RPBE predicts that S substituting for Al at the Σ7 (321)[-111] symmetric tilt grain boundary in CsCl-type RuAl (one solute atom per 1.00 nm²) (remark: not checked against measurements) has a lowest segregation energy, referenced to a substitutional site in bulk RuAl (negative values favour segregation) of -0.92 eV.